DFT results

gaseous La(NH2)(NMe2)2, name: amidobis(dimethylamido)lanthanum by ωB97X-D3(BJ) → net Hirshfeld charge on the La atom 0.90 e, Hirshfeld group charge q(NH2) of the amido ligand -0.33 e, Hirshfeld charge on each NMe2 ligand -0.28 e
gaseous LaCl3(PMe3)⁺, doublet, cation of: trichloro(trimethylphosphine)lanthanum by ωB97X-D3(BJ) → net Hirshfeld charge on the La atom 0.96 e, per-atom Cl Hirshfeld charge -0.25 e, Hirshfeld group charge on the Me3P ligand 0.79 e, Hirshfeld spin on La 0.04, Hirshfeld ρ_s per Cl atom 0.05, Hirshfeld spin population of coordinated trimethylphosphine 0.80